Calculated properties

* NiSi (Pnma), MnP-type structure, axes b < a < c, in biaxial tension in (010), equal strains in the plane, free along its normal: r2SCAN in-plane normal stress (along [100], at the first peak of stress, positive in tension) 3.18 GPa, in-plane normal stress (perpendicular to [100] in the plane, at the first peak of stress, positive in tension) 2.99 GPa, d_min(Ni-Ni) at the first peak of stress, over neighbour pairs of the unstrained structure 2.7 angstrom, maximum Ni–Ni bond length at the first stress maximum, over bonds of the unstrained crystal 2.71 angstrom, shortest Ni-Si distance among the unstrained crystal's neighbours, at the first peak of stress 2.28 angstrom, longest Ni–Si separation at the first stress peak, for pairs that are neighbours in the unstrained lattice 2.39 angstrom
* cubic AlAs (F-43m, #216), under uniaxial strain perpendicular to (110), in-plane lattice parameters fixed: r2SCAN in-plane normal stress σ_[001] at σ_max (+ for tension) 6.32 GPa, tension-positive in-plane direct stress at right angles to [001] at the highest stress reached 2.70 GPa, shortest interatomic distance d(Al–As) at the highest stress for pairs that were neighbours before straining 2.49 angstrom, d_max(Al–As) at peak stress over pairs that are neighbors at zero strain 2.89 angstrom
* WC (P-6m2), WC-type structure, in biaxial tension in (10-10), equal strains in the plane, free along its normal: r2SCAN (remark: past the first instability in r2SCAN) in-plane normal stress σ_[-12-10] at σ_max (+ for tension) 55.3 GPa, tension-positive in-plane direct stress at right angles to [-12-10] at the highest stress reached 83.7 GPa, shortest interatomic distance d(W–C) at the highest stress for pairs that were neighbours before straining 2.21 angstrom, d_max(W–C) at peak stress over pairs that are neighbors at zero strain 2.51 angstrom